First-principles data

formula & space group & case & theory & remark & result \\
\hline
Cs$_2$PtHgBr$_6$(100) & No. 139 & 7.8 Å thick film & HSE12 & - & calculated minimum vertical band gap 3.134 eV \\
4H-germanium(10$\bar{1}$1) & No. 194 & 7.6 Å slab, dangling bonds saturated with H & HSE06 & - & electron affinity (EA) 3.18 eV \\
A15 V3Sn & Pm-3n & Mo substituting for V, 16.7% Mo & LAK & - & density of states within about 0.4 eV of the Fermi energy 1.022 states/eV per atom \\
MnFeS$_2$ & No. 115 & - & TM & doubtful & average electron speed at the Fermi level 1.104 10⁵ m/s; spin polarization around the Fermi energy 49.65 %; highest spin moment of any atom 3.281 μB \\
Fe$_4$Co$_2$PtNi & No. 123 & neutral nickel vacancy defect (Vac$_{Ni}$), 32 atoms/cell & PBEsol & - & density of states within about 0.4 eV of the Fermi energy 1.187 states/eV per atom; spin polarization around the Fermi energy -29.96 %; total magnetic moment per cell 57.56 μB; highest spin moment of any atom 2.685 μB \\
LaIr$_2$GaGe(100) & No. 129 & 6.3 Å thick film & HSE06 & - & calculated band gap E$_g$ 0.00 eV \\
Zr$_4$Pd$_3$PtSnGeSi$_2$ & No. 8 & - & HSE06 & - & directional harmonic mean hole mass ⟨1/m$_h$*⟩⁻¹ 0.484 m₀; energy relative to the composition-weighted average of Zr$_4$Pt$_4$SnGeSi$_2$ and Zr$_4$Pd$_4$SnGeSi$_2$ in their Pm forms 0.841 meV per atom \\
ordered PbS$_{0.75}$Se$_{0.25}$ & No. 65 & phosphorus incorporated on the sulfur sublattice (P$_{S}$) (site 3 of 3), substitution level 1/12 & BEEF-vdW & - & substitution energy E$_{sub}$ 2.04 eV \\
SnSb3Te6 & - & Se substituting for Te (site 3 of 6) in a sheet, 1 in 12 & HSE06 & - & density of states within about 0.4 eV of the Fermi energy 0.298 states/eV per atom \\
In4AlAs3Sb2 & R3m & Te substituting for Sb (next to 4 In), 1 in 8 & HSE06 & - & substitution energy E$_{sub}$ 0.06 eV \\
KSrSb & No. 194 & - & PBEsol & - & calculated minimum vertical band gap 0.502 eV \\
L12 Fe$_3$Pt & - & ruthenium incorporated on the platinum sublattice (Ru$_{Pt}$), substitution level 1/8 & r2SCAN & - & substitution energy E$_{sub}$ 1.42 eV \\
Sr$_2$TeH$_2$ & No. 12 & - & HSE06 & doubtful & effective mass of electrons 0.37 m₀ \\
ordered CdSe$_{0.75}$Te$_{0.25}$ & No. 156 & neutral cadmium self-interstitial (Cd$_{i}$), 48-atom cell, chemical potentials of the pure elements & r2SCAN & - & defect formation enthalpy ΔH$_f$ 1.66 eV \\
Sr2PdZnAl6 & R-3 & In substituting for Al, 1 in 24 & AM05 & - & density of states within about 0.4 eV of the Fermi energy 0.298 states/eV per atom \\
Cs3BP2 & C2/c & Sn substituting for P, 1 in 8 & PBEsol & - & substitution energy E$_{sub}$ 2.17 eV \\
Ag7Cu2 & P-1 & (100) surface, 19.2 Å film & HSE06 & - & calculated band gap E$_g$ 0.00 eV \\
Ir2Sn3 & C2/c & - & r2SCAN & - & formation energy from the elements -0.24 eV/atom \\
ordered In$_{0.5}$Ga$_{0.375}$Al$_{0.125}$Sb & No. 6 & silicon incorporated on the gallium sublattice (Si$_{Ga}$) (site 1 of 3), substitution level 1/6 & r2SCAN & doubtful & substitution energy E$_{sub}$ 1.41 eV \\
Y$_2$Au$_2$Bi(100) & No. 127 & 11.8 Å thick film & r2SCAN+D3(BJ) & - & density of states within about 0.2 eV of the Fermi energy 0.620 states/eV per atom \\
CsKZnSn & No. 11 & neutral tin self-interstitial (Sn$_{i}$), 32 atoms/cell & HISS & - & calculated largest energy gap near the Fermi level 0.603 eV; calculated HOMO-LUMO gap 0.603 eV \\
TiNb$_2$WC$_2$ & No. 6 & oxygen incorporated on the carbon sublattice (O$_{C}$) (next to 5 Nb and 1 Ti), substitution level 1/8 & r2SCAN+D3(BJ) & - & density of states within about 0.4 eV of the Fermi energy 0.400 states/eV per atom \\
arsenic trioxide & - & germanium incorporated on the arsenic sublattice (Ge$_{As}$) (site 2 of 2) in a sheet, substitution level 1/8 & r2SCAN & - & total magnetic moment per cell 1 μB; highest spin moment of any atom 0.144 μB \\
CaMg$_4$Ir & No. 51 & iron incorporated on the iridium sublattice (Fe$_{Ir}$), substitution level 1/4 & r2SCAN & - & lattice parameter a 8.679 angstrom; lattice parameter b 4.239 angstrom; c lattice constant 7.582 angstrom; average distance from the dopant site to its 9 nearest neighbors 2.800 angstrom; volumetric strain based on volume per atom 0.774 % \\
TlCr5Se8 & P-1 & Ni substituting for Cr (site 1 of 3), 1 in 10 & TM & - & total magnetic moment per cell 28 μB; highest spin moment of any atom 3.056 μB \\
Zr$_2$AlC(11$\bar{2}$0) & No. 166 & 8.2 Å thick film & HSEsol & doubtful: it includes the strain energy of another functional's geometry & γ$_{surf}$ 2.44 J/m² \\
Ag$_2$CuIn$_4$(110) & No. 12 & 4.1 Å thick film & HSE12s & - & calculated band gap E$_g$ 0.00 eV \\
Hf$_2$Al & No. 140 & silicon incorporated on the aluminum sublattice (Si$_{Al}$), Si doping level: 12.5% & r2SCAN+SOC & - & density of states within about 0.4 eV of the Fermi energy 0.924 states/eV per atom \\
EuZn$_2$Sn$_2$ & No. 129 & - & HISS & - & calculated band gap E$_g$ 0.00 eV \\
Sc$_4$Sb$_3$Te & No. 65 & - & r2SCAN & - & volume 25.5 Å³ per atom \\
CoPd$_4$Al$_5$(101) & No. 123 & 5.8 Å thick film & HSE12s & doubtful: it includes the strain energy of another functional's geometry & γ$_{surf}$ 1.87 J/m² \\
Sr$_2$Cu & No. 140 & nickel incorporated on the copper sublattice (Ni$_{Cu}$), substitution level 1/8 & r2SCAN & - & substitution energy E$_{sub}$ 0.33 eV \\